First-principles data

Task: estimate the r2SCAN+U result for Li2FeO3 in C2/m.
Answer: average electron effective mass 2.70 m0

Task: estimate the r2SCAN+rVV10 result for Sb$_2$Te$_3$ (antimony tritelluride) in C2/m.
Answer: average electron effective mass 0.17 m0

Task: estimate the r2SCAN+rVV10 result for C4H7O3N in Pc.
Answer: average electron effective mass 3.00 m0

Q: What does DFT-r2SCAN give for Mg$_2$BiSbO$_6$ in R3?
A: The average electron effective mass is 0.76 m0.

Task: estimate the r2SCAN+rVV10 result for AuRb$_5$O$_2$Te in P4/mmm.
Answer: average electron effective mass 1.00 m0

Task: estimate the r2SCAN+rVV10 result for GaLaBa$_2$Te$_5$ in Cmc2$_1$.
Answer: average electron effective mass 0.24 m0

Q: What does r2SCAN+rVV10 give for TlRb$_3$Te$_4$ in Immm?
A: The average electron effective mass is 0.36 m0.

Task: estimate the r2SCAN+rVV10 result for C$_{18}$H$_{12}$CuN$_6$S$_4$ in P$\bar{1}$.
Answer: average electron effective mass 20.00 m0

Task: estimate the r2SCAN+rVV10 result for TlIBr in I4/mmm.
Answer: average electron effective mass 0.77 m0

Task: estimate the r2SCAN+U result for Ca6AlCr3Si6O24 in C2/c.
Answer: average electron effective mass 34.00 m0

Task: estimate the DFT-r2SCAN result for Ni2In-type calcium difluoride.
Answer: average electron effective mass 0.65 m0

Q: What does r2SCAN+rVV10 give for AlPTe4 in P-42c?
A: The average electron effective mass is 0.50 m0.